a-InGaO (In:Ga = 1:1), H atom (neighbours In at 2.21 Å (which has 5 O); nearest O at 2.60 and 2.63 Å; H at 0.843 Å) at an O vacancy holding two H (charge +1; as H2; the missing O was bonded to 3 Ga; nearest metals Ga at 1.8 Å, Ga at 2.2 Å, Ga at 2.3 Å, Ga at 3.3 Å and In at 3.4 Å) by HSE06 on r2SCAN geometries (remark: a learned potential made the glass; it may ionize in a larger cell; this form is never the stable one in HSE06) => s-channel spin population in the atom's projector augmented-wave sphere 0.046 electrons
gaseous AlMe2I, name: iododimethylaluminium by ωB97M-V without VV10//ωB97X-D3(BJ) (remark: not checked against measurements) => mean static electronic polarizability ⟨α⟩ 13.0 Å3
Pt adatom on the Pt-terminated (101) surface of I4/mmm Pt<sub>2</sub>Si, unreconstructed surface, lowest-energy termination by RPBE (remark: not checked against measurements; this ideal face wouldn't be stable in equilibrium) => effective formation energy (stoichiometric bulk reference, 300 °C) 1.16 eV
N on Si's site with added H near the interface of HfO2/SiO2 on Si0.75Ge0.25(001) strained to Si, 2.7 Å into the Si0.75Ge0.25 from interface 1, the upper (001) face of Si0.75Ge0.25 against SiO2 by r2SCAN meta-GGA (remark: one site in one model; this method missed its lab check) => silicon-hydrogen bond length, charge state 0 1.478 Å, harmonic wavenumber of the Si-H stretching vibration for charge state 0 2240 1/cm, anharmonic ν(Si-H), q = 0 2157 1/cm, harmonic Si–deuterium stretch wavenumber, q = 0 1612 1/cm, anharmonic Si–D stretching-mode wavenumber (q = 0) 1569 1/cm
CMo<sub>2</sub> in Pbcn, dissolved Ru, rich limits from the elemental reference phases or the onset of spontaneous vacancy formation, neglecting secondary compound phases by PBEsol on r2SCAN geometries (remark: not checked against measurements; a lower, disordered structure isn't counted; this route is in doubt) => activation energy for interstitial diffusion at equilibrium under Mo-rich conditions, referenced to the most stable site 5.22 eV, activation energy for interstitial diffusion at equilibrium under C-rich conditions, referenced to the most stable site 5.53 eV
interface model of orthorhombic Hf<sub>0.5</sub>Zr<sub>0.5</sub>O<sub>2</sub>(100) on a-SiO<sub>2</sub>, Hf atom (bonded to 7 O at 1.94 to 2.53 Å and 1 H at 2.01 Å; bonded to the added H; 1.5 Å into the orthorhombic Hf0.5Zr0.5O2 from the interface) at interstitial H (charge -1; 3.4 Å into the orthorhombic Hf0.5Zr0.5O2 from the interface) in a stack by PBEsol ΔSCF on HSE06 geometries (remark: atoms' shifts narrowly missed their lab check; one small model of the interface; the alloy is an ordered stand-in; the frozen core made Hf's shifts 21% too large in test molecules) => core-level Hf 4f binding-energy shift (relative to the mean line inside the orthorhombic Hf0.5Zr0.5O2 without the defect) -0.48 eV, initial-state part of the Hf 4f shift (relative to the mean line inside the orthorhombic Hf0.5Zr0.5O2 without the defect) -0.44 eV, Hf 4f final-state shift relative to the mean line of the defect-free orthorhombic Hf<sub>0.5</sub>Zr<sub>0.5</sub>O<sub>2</sub> interior -0.04 eV
pristine NiAl(110), C atom (in CO; bonded to O, and to Ni of the surface) of reacted Ni(CO)4 (split into C3NiO3 (on Al and Ni) and CO (on Ni)), at a coverage of 1.08/nm² by RPBE ΔSCF on r2SCAN+rVV10 geometries (remark: not checked against measurements; other products may be lower) => C 1s BE shift (adsorbate-free surface WF added, ref. C bound to O and Ni in Ni(CO)<sub>4</sub> gas) -3.05 eV
the aqueous cleavage of the Si-Si bond of Si(SiH3)2(OH)-SiH3 (a cluster model of silicon) by HF with H3O⁺, 3 further explicit waters, etchant at 1 mol/L, its parts already together, associative path by r2SCAN-D4/SMD//B3LYP-D4 (remark: this method missed its lab check; the change with temperature is unreliable) => log10 of the per-bond transition state theory rate in s⁻¹ at 80 °C with 1 M preformed etchant complex -7.3
bond-breaking step MoOCl<sub>4</sub>* → MoCl<sub>4</sub>* + O* on hydrogen-precovered molybdenum (110), 10.7 H nm⁻², 1.12 nm² surface supercell by RPBE//rev-vdW-DF2 (remark: an adsorbed state may be short-lived; it may split as it lands; the layer rearranges into a higher form than its reference, and a lower one may exist; no saddle, as the path falls straight to the products) => barrier along the proposed path, relative to the adsorbed reactant 0.19 eV
AlH(CH<sub>3</sub>)<sub>2</sub> adsorbed on the Al/Co termination of CoAl(110) by rev-vdW-DF2 (remark: some starts fell apart, so it may be short-lived) => change in zero-point energy upon adsorption 0.02 eV, total net Bader charge summed over the adsorbate atoms 0.19 e, adsorption-induced work function change at a coverage of one adsorbate per 0.91 nm² -0.01 eV, maximum harmonic vibrational wavenumber of the adsorbate 2985 1/cm
a-GaZnO (Ga:Zn = 1:5), Zn atom (bonded to 4 O at 1.93 to 2.05 Å), sample 1, generated by quenching, no defect introduced by LAK on r2SCAN geometries (remark: such values missed their lab check; a learned potential made the glass) => ⁶⁷Zn NQCC (C_Q) 23.5 MHz
Al<sub>3</sub>Ta in I4/mmm, D022 structure, in tension along [110], other stresses relaxed by r2SCAN meta-GGA => E<sub>strain</sub> at tensile strain ε = 15% 223.8 meV per atom, E<sub>strain</sub> at tensile strain ε = 17.5% 282.7 meV per atom, E<sub>strain</sub> at tensile strain ε = 20% 341.6 meV per atom, E<sub>strain</sub> at tensile strain ε = 22.5% 398.1 meV per atom
amorphous In2O3, In atom (bonded to 5 O at 2.02 to 2.47 Å), defect-free, quenched sample 2 by HSE06 on r2SCAN geometries (remark: such values missed their lab check, which had only other elements; a learned potential made the glass) => ¹¹⁵In C_Q -412 MHz
Al_Hf–V_O complex at the 180° (100) domain wall in orthorhombic Pca2_1 HfO<sub>2</sub>, with the tetragonal pattern reversed and the polar layers in register, charge +1, defect at (0, 0, 0) and (-0.25, -0.25, -0.25) of the non-polar parent's cell, 3-fold O site, one defect per 51 Å² of wall by r2SCAN on r2SCAN+rVV10 geometries (remark: not checked against measurements; the defect partly reverses its neighbours; uncorrected for its images' field, which can attract the wall; the defect changes its form as the wall passes) => magnitude of the defect energy difference between the two domains 0.003 eV
HfO<sub>2</sub>/SiO<sub>2</sub>/(001) Si heterostructure, O atom (bonded to 2 Si at 1.60 to 1.70 Å with an angle of 152°; 2.3 Å from the defect's centre; 1.0 Å into the amorphous SiO2 from the Si/SiO2 interface at the channel's upper face) at interstitial H (charge -1; 0.9 Å into the amorphous SiO2 from the Si/SiO2 interface at the channel's upper face) in a stack by HSE06 ΔSCF (remark: atoms' shifts narrowly missed their lab check; one small model of the interface) => O 1s core-level shift relative to the mean binding energy inside the defect-free amorphous SiO<sub>2</sub> on the channel's upper face -1.73 eV
vapor-phase AlH<sub>3</sub>(NH<sub>3</sub>) splitting into neutral AlH<sub>3</sub> and NH<sub>3</sub> fragments by ωB97M-V//ωB97X-D3(BJ) (remark: not checked against measurements) => bond dissociation energy at 0 K 1.11 eV
ZrO<sub>2</sub>/SiO<sub>2</sub>/(001) Si heterostructure, O atom (bonded to 2 Si at 1.66 to 1.69 Å and 1 Zr at 2.49 Å; 0.6 Å into the amorphous SiO2 from the SiO2/ZrO2 interface nearest the channel's lower face) in a stack by PBEsol ΔSCF on HSE06 geometries (remark: atoms' shifts narrowly missed their lab check; one small model of the interface) => O 1s core-level shift relative to the mean binding energy inside the amorphous SiO<sub>2</sub> on the channel's top face 0.45 eV, initial-state part of ΔE<sub>B</sub>(O 1s) w.r.t. the mean E<sub>B</sub> of interior sites in the amorphous SiO<sub>2</sub> atop the channel 0.70 eV, final-state (FS) part of the oxygen 1s photoemission shift, measured from the average line inside the amorphous SiO<sub>2</sub> atop the channel -0.25 eV
gas-phase reaction HfF4(C2H4) → HfF4 + C2H4 by a collision-limit estimate on PBE0-D3(BJ) (remark: not checked against measurements; at the collision or kT/h limit) => log10 of the upper-bound first-order rate constant (s⁻¹) in the high-pressure limit at 200 °C 13.0
monoclinic HfO<sub>2</sub> in P2<sub>1</sub>/c, F<sub>O</sub>–H<sub>i</sub>, charge 0, at a 3-fold site of O, C1 symmetry, local vibrational mode: the 3rd highest of 3 by r2SCAN meta-GGA => KE(defect H)/KE(mode) 0.82, fraction of the mode's kinetic energy on one O atom 2.19 Å from the defect H atom 0.07, fraction of the mode's kinetic energy on one O atom 2.25 Å from the defect H atom 0.06
Ir in Fm-3m, free-standing 0.84 nm diameter [100] nanowire, 15-atom repeat unit, axial transport at 300 K by PBEsol + non-self-consistent spin-orbit coupling on rescaled r2SCAN geometries (remark: not checked against measurements; the relaxation wasn't fully converged; functionals differ widely on its moments) => ballistic Landauer conductance 5.25 G₀, area-specific ballistic conductance G<sub>bal</sub>/A 0.738 ×10¹⁵ S/m², (G<sub>bal</sub>/A)/(G<sub>bal</sub>/A)_bulk 0.379, relative conductivity σ/σ<sub>bulk</sub> (constant-τ approximation, same τ for both) 0.0813
Al<sub>2</sub>O<sub>3</sub> (amorphous), reaction Al-O + CH3OH → Al-OCH3 + H-O of one molecule with one Al-O bond, single representative site, r(Al–O) = 1.77 Å, 5 O on the target Al, 3 Al on the leaving O, angles to the bond 127°/130°, before the molecule is introduced by r2SCAN+rVV10 (remark: a learned potential made the glass) => q<sub>Bader</sub>(attacked Al) 2.50 e, leaving O Bader charge -1.67 e
Cu in Fm-3m, free-standing 0.62 nm thick (111) film, 3 atomic layers thick, top surface covered by an ordered oxygen overlayer at 9 atoms nm⁻² by r2SCAN meta-GGA (remark: magnetic here, unlike the bulk, perhaps spuriously) => geometry-optimised interlayer separation (layers 1 and 2 from the top) 2.092 Å, geometry-optimised interlayer separation (layers 2 and 3 from the top) 2.040 Å
pair of neutral N and Al atoms in vacuum, spin-polarized (unrestricted), lowest state found by scalar-relativistic r2SCAN => difference between the numbers of majority- and minority-spin electrons at 0.07 Å 2, difference between the numbers of majority- and minority-spin electrons at 0.1 Å 2, difference between the numbers of majority- and minority-spin electrons at 0.15 Å 0.00, difference between the numbers of majority- and minority-spin electrons at 0.2 Å 0.00, difference between the numbers of majority- and minority-spin electrons at 0.25 Å 0.00, difference between the numbers of majority- and minority-spin electrons at 0.3 Å 0.00
(CH3)3CNH2 adsorbed on Co(0001) by rev-vdW-DF2 => shortest interfacial N–Co bond, adsorbate N to surface Co 2.11 Å, longest intra-adsorbate C-C bond length 1.54 Å, C-N bond length of the adsorbed species 1.51 Å
clean (0001) facet of Ru, reaction Hf(NMe2)4 → C8H23HfN4* + H* (by C-H scission; Hf(NMe2)4 = tetrakis(dimethylamido)hafnium) at a full inhibitor layer of isopropanol (bound by iPrOH → C3H7O* + ½ H2; 3.8 per nm²), less one molecule per cell,, 1.57 nm² surface unit cell by rev-vdW-DF2//r2SCAN+rVV10 (remark: not checked against measurements; the inhibitors move aside, over an unknown barrier) => energy of the transition state with respect to the separated reactants -0.19 eV, surface reaction barrier starting from the adsorbed state 0.12 eV, E<sub>TS</sub>(inhibited) − E<sub>TS</sub>(uninhibited), each at its best site 2.65 eV
aqueous cleavage of the Si-P bond of SiH2(OH)-PH2 (a cluster model of phosphorus-doped silicon) by HF2⁻, 3 added explicit waters, c(etchant) = 1 mol/L, along the associative path by LC-ωPBE-D3(BJ)/SMD//B3LYP-D4 (remark: this method missed its lab check; no saddle was found, so a constrained structure stands in for it) => Gibbs energy of activation Δ‡G for TS1 measured from the isolated reactants (formation of the Si-F bond, 25 °C) 48.0 kJ/mol
gaseous [V(nPr)4]2 by ωB97M(2)//PBE0-D3(BJ) (remark: a ground state's spin is unsure) => singlet–triplet splitting, E<sub>T</sub> − E<sub>S</sub> 0.0 kJ/mol
the aqueous oxidation of the Ge-Ge bond of Ge(GeH3)(OH)2-GeH3 (a cluster model of germanium) by peracetic acid with HF, 3 further explicit waters, etchant at 1 mol/L, its parts already together, multistep oxidation by PBE0-D3(BJ)/SMD//B3LYP-D4 (remark: this method missed its lab check) => relative Gibbs energy of the pre-reactive complex (25 °C, separated reactants as zero) 2.3 kJ/mol, Gibbs energy of the addition intermediate at 25 °C measured from the isolated reactants 21.8 kJ/mol, Gibbs energy of the second transition state relative to the separated reactants (2 Ge-O bonds form, Ge-Ge breaks and O-O breaks, 25 °C) 74.0 kJ/mol, ΔG(separated reactants → product complex) at 25 °C -360.5 kJ/mol
clean Si(100)-p(2×2) with buckled dimers, C atom (bonded to 3 H and Al) of intact adsorbed AlMeCl2, at a coverage of 0.85/nm² by r2SCAN+rVV10 (remark: at best metastable, as a reacted form is lower) => C-H bond distance 1.09 Å, C-Al bond distance 1.93 Å, vertical distance above the highest heavy atom of the adsorbate-free surface 3.7 Å
the aqueous equilibrium [BF3(OH)]⁻ + HF ⇌ [BF4]⁻ + H2O by PBE0-D3(BJ)/SMD//B3LYP-D4 with no outer waters (remark: not checked against measurements, and ωB97M-V/SMD's mean absolute error on binding constants is 8.1 log units) => decadic logarithm of K<sub>eq</sub> at 25 °C 7.7
anatase TiO<sub>2</sub> supercell of 16 formula units with 2 Ti replaced by Sc and 1 O vacancy, most stable configuration found, fully relaxed cell by GGA-PBEsol (remark: the same calculation in r2SCAN+rVV10 missed its lab check; the rutile cell can't hold a distortion that may lower it; these methods wrongly put other TiO2 phases below rutile) => energy relative to rutile -44.7 meV per formula unit
D022 Al<sub>3</sub>Hf, Strukturbericht D0_22 by GGA-PBEsol (remark: not checked against measurements) => EPC constant λ 0.205, transport electron-phonon coupling constant λ<sub>tr</sub> along a 0.219, λ<sub>tr</sub> along the c axis 0.201, Allen-Dynes logarithmic average phonon frequency 23.2 meV